| Formula | Case | Theory | Remark | Bader charge of Cl (ground state) [e] | Bader charge of Cl (with the core hole, counting its charge) [e] | Adsorbate's gain of Bader electrons with the core hole (which overstates the charge transfer) |
|---|---|---|---|---|---|---|
| hydroxylated monoclinic HfO2(-111), with 2.3 terminal OH and 2.3 bridging OH per nm² | Cl atom (in Cl4W; bonded to W, and to Hf of the surface; Cl-W 2.64 Å, Cl-surface Hf 2.59 Å) of the adsorbed product of the step O-H* + WCl5 → O-WCl4* + HCl, coverage 0.76 per nm² | r2SCAN on r2SCAN+rVV10 geometries | the product may have lower forms | -0.66 | 0.03 | 0.27 |